DFT results

Compound & System & Method & Remark & Absolute electrostatic potential energy difference between the vacuum regions on either side of the slab [eV] & Ionisation energy minus that of the adsorbate-free film (taken from the bulk valence band edge, mean of both sides) [eV] \\
\hline
unsupported 6-cation-layer HfO2 (100) slab cleaved from the centrosymmetric orthorhombic Pbcn phase & indices for (a, b, c) = (4.9, 5.7, 5.2) Å, substitutional NH on O sites, 1 per 30 Å² on each side & r²SCAN+rVV10 & not checked against measurements; sensitive to the arrangement of H & 0.00 & -1.21 \\
isolated slab with 6 metal-atom layers built from bulk P42/nmc ZrO2 in the (110) orientation & indexing cell 3.6 Å × 3.6 Å × 5.2 Å, H2O uptake of 4 per 26 Å² per side & r²SCAN+rVV10 & not checked against measurements; some molecules are loosely bound and turn easily; sensitive to the arrangement of H & 0.00 & -1.38 \\